DFT results

HSE06 on r²SCAN geometries run on InGaZnO4 in a low-density amorphous state at 5.53 g/cm³, O atom (bonded to 1 In, 1 Ga and 1 Zn; 3.97 Å from the defect) at an O vacancy holding two H (charge 0; as two H on metals; the missing O was bonded to 2 In and 1 Zn; nearest metals In at 2.0 Å, Zn at 2.1 Å, In at 2.1 Å, Zn at 3.6 Å and Zn at 3.6 Å) (remark: such values missed their lab check; a learned potential made the glass) finished: ¹⁷O quadrupolar coupling constant C_Q = 5.67 MHz